Calculated properties

With LDA, we obtain for a tin-for-antimony substitution (SnSb) in BiSbTe [#62] (on 1 of 8 sublattice sites) (remark: doubtful: it includes the strain energy of another functional's geometry) a ΔE_sub of 0.13 eV.
With LDA, we obtain for Cl substituting for S (site 2 of 3) in TaSnS3Se [P3m1] (1 in 12) (remark: doubtful: it includes the strain energy of another functional's geometry) a ΔE_sub of -0.15 eV.
With r2SCAN+SOC, we obtain for an aluminum-for-platinum substitution (AlPt) (next to 9 Cu and 3 Pt) in CuPt [#26] (on 1 of 12 sublattice sites) (remark: doubtful: it includes the strain energy of another functional's geometry) a ΔE_sub of -1.24 eV.
With r²SCAN, we obtain for an arsenic-for-scandium substitution (AsSc) (8-fold site) in Sc5Si3 [#193] (on 1 of 20 sublattice sites) a ΔE_sub of 2.07 eV.